VNbO4 [P21/m] was studied in HSE06, where its magnetization M equals 0.3 μ_B/atom.

Within HSE06, PtSe4V [C2/m] is found to have a magnetization M of 0.2 μ_B/atom.